Calculated properties

| formula | symmetry | system | theory | remark | result |
|---|---|---|---|---|---|
| K3YCl6 | R-3, No. 148 | S at the Cl position, 1 in 24 | DFT (PBEsol) | - | calculated widest DOS gap near the Fermi level E_F 3.675 eV; calculated energy gap between occupied and unoccupied states 0.456 eV |
| CrHg5O6 | C2/c | Ga substituting for Hg (site 1 of 3), 1 in 10 | HSE06 hybrid DFT | - | calculated widest DOS gap near the Fermi level E_F 1.747 eV; calculated energy gap between occupied and unoccupied states 0.000 eV |
| Ti2WMn3 | P4/mmm, No. 123 | neutral W-on-Mn antisite defect (8-fold site), 24-atom cell | r2SCAN meta-GGA | - | density of electronic states g(E) within roughly 0.4 eV on either side of the Fermi level 0.550 states/eV per atom; DOS spin polarization near E_F -33.02 %; net spin magnetisation per cell 3.632 Bohr magnetons; largest single-site spin moment (m_max) 2.041 Bohr magnetons |
| La3Pt4 | R-3, No. 148 | Lu at the La position, 1 in 12 | r2SCAN+SOC | doubtful: it includes the strain energy of another functional's geometry | energy of substitution -0.01 eV |
| Na4InBr5 | I4/m | (110) surface, 13.5 Å film | DFT-LDA | doubtful: it includes the strain energy of another functional's geometry | surface energy σ 0.28 J/m2 |
| Tl2PdBr4 | P4/mmm, No. 123 | neutral missing Tl atom, 28-atom cell, from the pure elements | r2SCAN meta-GGA | - | formation enthalpy 2.46 eV |
| Nb3CoC4 | Pm-3m, No. 221 | - | DFT (PBEsol) | - | formation energy -0.19 eV atom⁻¹ |
| SrCo2Ga9 | P6/mmm | - | r2SCAN meta-GGA | - | length of lattice vector a 7.809 Å; c-axis lattice parameter 3.881 Å |
| SrGeTeO6(11-20) | P312, No. 149 | 5.1 Å film | DFT (PBEsol) | - | surface energy σ 1.02 J/m2 |
| silver selenate(001) | Fddd, No. 70 | 12.5 Å film | HISS | - | calculated energy band gap 3.47 eV |
| MgZrGa6 | P4/mmm, No. 123 | neutral Mg-on-Ga antisite defect (site 1 of 2), 32-atom cell, from the pure elements | r2SCAN meta-GGA | - | formation enthalpy -0.03 eV |
| marrite (AgPbAsS3) | - | - | DFT-LDA | doubtful: it includes the strain energy of another functional's geometry | formation energy -0.30 eV atom⁻¹ |
| USb2O6 | C2/m, No. 12 | isolated sheet, 1 layer | rVV10 | - | CBM depth below vacuum 4.33 eV |
| PtAgCu3 | I4mm, No. 107 | neutral H in an interstitial position, 25-atom cell, from the pure elements | HSE06 hybrid DFT | doubtful: it includes the strain energy of another functional's geometry | formation enthalpy 0.19 eV |
| GaBNP | C2/m, No. 12 | isolated sheet, 1 layer | r2SCAN+D3(BJ)-ATM | - | CBM depth below vacuum 3.88 eV |
| Ni2AgCu5(110) | Pmm2, No. 25 | 10.4 Å film | r2SCAN+rVV10 | - | vacuum work function 4.91 eV |